DFT results

zinc-blende GaAs (F4̄3m), (Be_Ga–Va_Ga) defect complex, total spin moment of 2 μB in the -2 charge state and 1 μB in the -3 charge state by HSE06 (remark: the pair isn't bound at some charges; such barriers missed their lab check, and real ones can be far lower) => Eb (Marcus), electron capture, q = -2 0.37 eV, activation barrier for capture of a hole at charge -3, Marcus model 0.36 eV
InGaZnO₄ quenched into the amorphous state at 3 K ps⁻¹, Ga atom (bonded to 4 O; to 5 O without the defect; 2.05 Å from the defect) at an O vacancy with one H 2.4 Å away (charge -1; as H on metal; the missing O was bonded to 2 Ga and 1 Zn; the metals nearest to the vacant site are Zn at 1.4 Å, Ga at 1.4 Å, Ga at 2.0 Å, Zn at 3.4 Å and Zn at 3.7 Å) by HSE06 on r²SCAN geometries (remark: such values missed their lab check; a learned potential made the glass; it may ionize in a larger cell; metals trap two of the electrons, and in HSE06 such forms are almost never as stable as charge +1) => ⁷¹Ga NMR quadrupolar coupling parameter C_Q -27.7 MHz